Task: estimate the r2SCAN shifted to the HSE06 gap result for Li2ZnGeF6 in R3.
Answer: ordinary index no at 589 nm (E ⊥ c) 1.66 and refractive index n in the crystallographic c direction at λ = 589 nm 1.65